Calculated properties

Task: estimate the DFT-PBEsol result for a sheet of TaS2.
Answer: lattice parameter a 3.298 Å, mean nearest-neighbour distance 2.462 Å and thickness excluding van der Waals radii 3.120 Å